Simulation summary

| compound | symmetry | method | real permittivity ε′ at 633 nm | ε″(633 nm) |
|---|---|---|---|---|
| orthorhombic intermetallic Nb₅Ga₁₃ | No. 65 | r2SCAN | 17 | 22 |